monoclinic CSi7 in Cm, No. 8 (+0.75% biaxial strain in the (001) plane) was studied in GGA-PBEsol, where its longest distance from C to its first shell of neighbours equals 2.093 Å and its strain normal to the (001) plane equals -0.542 %.
orthorhombic O8Si3Zr in C222, No. 21 was studied in HSEsol, where its calculated smallest direct gap equals 6.299 eV.
Within GGA-PBE, tetragonal manganese silver zinc nitride Mn6AgZnN2 in P4/mmm, No. 123 is found to have a calculated band gap of 0.00 eV.
Within PBE+U, MgCoCr4O8 in F-43m is found to have a volume of 10.9 Å³/atom.